First-principles data

| crystal | symmetry | theory | bulk modulus [GPa] |
|---|---|---|---|
| Nb3WMo3 | No. 42 | MACE-MPA-0 (machine-learned potential) | 266 |